DFT results

ScCo2Ga (Fm-3m) | DFT (r2SCAN) | shear modulus: 78.3 GPa | Young's modulus: 189 GPa | Poisson ratio: 0.20 | density: 7.27 g/cm³ | hydrostatic bulk modulus: 106 GPa | universal anisotropy index: 0.21
Sn4BiSb5 (I4/mmm) | r²SCAN+rVV10 | shear modulus: 31.2 GPa | Young's modulus: 79.8 GPa | Poisson ratio: 0.28 | density: 7.38 g/cm³ | hydrostatic bulk modulus: 60.0 GPa | universal anisotropy index: 1.8
C4CoO4Rb (#15) | DFT (r2SCAN) | shear modulus: 3.9 GPa | Young's modulus: 10.3 GPa | Poisson ratio: 0.34 | density: 2.24 g/cm³ | hydrostatic bulk modulus: 10.3 GPa | universal anisotropy index: 1.0
Co2NiPt6 (#69) | DFT (r2SCAN) | shear modulus: 101 GPa | Young's modulus: 265 GPa | Poisson ratio: 0.32 | density: 17.8 g/cm³ | hydrostatic bulk modulus: 240 GPa | universal anisotropy index: 0.46